With r2SCAN+rVV10, we obtain for a free-standing (210) slab of antipolar orthorhombic (Pbca) HfO2 with 8 cation layers (indices for (a, b, c) = (10.0, 5.2, 5.0) Å, 6 H2O(ads) per 73 Å² on each side) (remark: not checked against measurements) a surface excess stress parallel to the cell edge of length 5.04 Å (positive values indicate tension) of -0.47 N/m, a diagonal component of the surface stress tensor perpendicular to the 5.04 Å lattice vector (tension taken as positive) of -0.05 N/m and a magnitude of the surface shear stress along the 5.04 Å cell edge of 0.00 N/m.
With r²SCAN, we obtain for InAs (indium monoarsenide) (F-43m) (sheared along [11-2] on the (111) plane with hydrostatic pressure held at 8 GPa, remaining stresses relaxed, stress and strain referenced to the hydrostatically compressed crystal) a minimum phonon frequency over q-points commensurate with a small supercell at a shear strain of 21% (excluding acoustic modes at Γ, imaginary given as negative) of 0.73 THz.